First-principles data

* dimerized Si(100) (2×1) precovered with one H per dimer atom and loaded with an additional 5.1 HCl per nm², recoil ejection of SiH3 from the surface, T = 0 K, supercell area 1.18 nm², one trajectory following a 4.047 eV outward normal recoil of the whole SiH3 species, with its Si atom 2.39 Å deeper than the topmost atom and 1 Si–Si bond to the surface: r2SCAN molecular dynamics magnetic moment within the SiH3's atomic spheres (at 195.81 fs) 0.33 μB, magnetic moment within the SiH3's atomic spheres (at 241.3 fs) 0.33 μB, magnetic moment within the SiH3's atomic spheres (at 280.9 fs) 0.33 μB